{"compound": "amorphous SiO2 with 4.1 OH per nm²", "system": "band of the C-H stretch of CH3 bonded to N (2 modes per cell) at the reacting site before the step O-H* + O-SiMe2(NMe2)* → (O)2SiMe2* + HNMe2 (earlier: SiMe2(NMe2)2 binds at O-H and loses NMe2 as HNMe2), 1.5 nm² cell", "method": "r2SCAN+rVV10", "remark": "such values missed their lab check in r2SCAN+rVV10; one small patch, and a learned potential made the glass", "harmonic wavenumber of the band's lowest mode [cm-1]": 3046, "harmonic wavenumber of the band's highest mode [cm-1]": 3056}
{"compound": "Au", "space_group": "Fm-3m, No. 225", "system": "Ir_Au", "method": "PBEsol + defect scattering theory", "remark": "spin-orbit coupling would change it", "residual resistivity in the dilute limit [μΩ cm per at.%]": 3.97}